DFT results

With HSE06, we obtain for CuS$_7$SiY$_3$ (P6$_3$, no. 173) a volume of 20.0 Å³ per atom. Calculations on B$_7$HHf$_2$Sc$_2$ (R$\bar{3}$m, no. 166) with r2SCAN yield a volume of 9.8 Å³ per atom. With r2SCAN, we obtain for Ir5Si4 (R-3m) a volume of 13.8 Å³ per atom. With r2SCAN, we obtain for ordered Sr$_{0.5}$Ca$_{0.5}$O (P4/mmm, no. 123) a volume of 15.6 Å³ per atom. With r2SCAN, we obtain for B$_2$Cd$_{15}$Mg$_2$O$_{32}$Si$_6$ (P$\bar{1}$, no. 2) a volume of 12.4 Å³ per atom. Calculations on In8W7Se15S7 (R3) with r2SCAN yield a volume of 26.4 Å³ per atom. Calculations on As$_2$C$_2$TaV$_2$ (P$\bar{3}$m1, no. 164) with PBEsol yield a volume of 12.7 Å³ per atom. Calculations on NaGaS2 (P3m1) with r2SCAN yield a volume of 21.8 Å³ per atom.